Computed values

## C19H17BrO2 [P2_1]
r2SCAN+rVV10 shifted to the HSE06 gap results
long-wavelength refractive index: 1.79
high-frequency dielectric constant ε_∞: 3.20
refractive index at 589 nm: 1.85
static electronic birefringence: 0.071
Δn(589 nm): 0.102
Abbe no.: 18

## AgSrP [I4_1md]
r2SCAN shifted to the HSE06 gap results
long-wavelength refractive index: 3.27
high-frequency dielectric constant ε_∞: 10.7
refractive index at 589 nm: 4.27
static electronic birefringence: 0.401
Δn(589 nm): 1.696
photon energy hν at the 1 per micron onset of direct absorption: 1.00 eV

## WTl4O5 [I4/m]
r2SCAN shifted to the HSE06 gap results
long-wavelength refractive index: 2.65
high-frequency dielectric constant ε_∞: 7.01
refractive index at 589 nm: 2.89
static electronic birefringence: 0.004
Δn(589 nm): 0.022
photon energy hν at the 1 per micron onset of direct absorption: 2.79 eV

## MgBaS2 [P4/nmm]
r2SCAN+rVV10 shifted to the HSE06 gap results
long-wavelength refractive index: 2.14
high-frequency dielectric constant ε_∞: 4.58
refractive index at 589 nm: 2.22
static electronic birefringence: 0.025
Δn(589 nm): 0.029
Abbe no.: 20